* rutile O2Ti, Zn_Ti defect, charge -1, spin 1/2, about Cs symmetry, nucleus: Ti with 6 O at 1.92 to 2.03 Å, 4.52 Å from the atom with the most spin, mean of 2 alike: hybrid DFT (HSE06) (remark: this charge is never the stable one) ⁴⁷Ti Fermi contact term a_iso -0.31 MHz, axial component of the ⁴⁷Ti hyperfine tensor, (A∥ − a_iso)/2 -0.16 MHz, ⁴⁷Ti QCC -18.7 MHz, η 0.31, spin-up minus spin-down electron count in the atom's Voronoi cell 0.000 electrons